Simulation summary

Task: estimate the PET-OMat-S (machine-learned potential) result for Co<sub>4</sub>Ta<sub>2</sub>Si<sub>3</sub>Ge (No. 38).
Answer: G<sub>VRH</sub> 79.83 GPa, Hill Young's modulus E<sub>H</sub> 211.1 GPa, Poisson's ratio (Voigt–Reuss–Hill average) 0.322, v<sub>L</sub> (polycrystal) 5.634 km s⁻¹, polycrystalline shear wave velocity 2.886 km s⁻¹ and Debye temperature from elastic wave velocities 408.6 K

Task: estimate the PET-OMat-S (machine-learned potential) result for NaLuSe2 (R-3m) (on the lattice of NaGdSe2).
Answer: G<sub>VRH</sub> 21.16 GPa, Hill Young's modulus E<sub>H</sub> 51.38 GPa, elastic modulus C<sub>11</sub> 72.78 GPa, elastic modulus C<sub>12</sub> 15.57 GPa, elastic modulus C<sub>13</sub> 13.17 GPa and elastic modulus C<sub>33</sub> 46.45 GPa

Q: What does EAM (force field) give for Au<sub>7</sub>Cu (No. 69)?
A: The G<sub>VRH</sub> is 31.73 GPa, the Hill Young's modulus E<sub>H</sub> is 89.48 GPa, the Poisson's ratio (Voigt–Reuss–Hill average) is 0.410, the v<sub>L</sub> (polycrystal) is 3.369 km s⁻¹, the polycrystalline shear wave velocity is 1.317 km s⁻¹ and the Debye temperature from elastic wave velocities is 175.1 K.

Task: estimate the SevenNet-0 (machine-learned potential) result for Co<sub>5</sub>Ru<sub>2</sub> (No. 12).
Answer: G<sub>VRH</sub> 44.27 GPa, Hill Young's modulus E<sub>H</sub> 124.4 GPa, Poisson's ratio (Voigt–Reuss–Hill average) 0.405, v<sub>L</sub> (polycrystal) 5.213 km s⁻¹, polycrystalline shear wave velocity 2.086 km s⁻¹ and Debye temperature from elastic wave velocities 310.9 K